- baddeleyite-type HfO2, indium–silicon complex (In_Hf–Si_Hf), charge -1: r2SCAN Q_Hf (Bader, single atom at r = 4.3 Å from the defect centre) 2.65 e, Q_O (Bader, single atom at r = 4.3 Å from the defect centre) -1.30 e, Q_Hf (Bader, single atom at r = 4.5 Å from the defect centre) 2.64 e, Q_Hf (Bader, single atom at r = 4.9 Å from the defect centre) 2.65 e